Simulation summary

[r2SCAN+D4] SeBrF [P21]: ΔE_f = -0.60 eV/atom
[DFT (r2SCAN)] GaGe2O5 [No. 5]: ΔE_f = -1.70 eV/atom